DFT results

Within RPA@r2SCAN, monoclinic NbVCu4 in #12 is found to have a formation energy referenced to the Immm phases of NbCu2 and VCu2 of -6.033 meV per atom.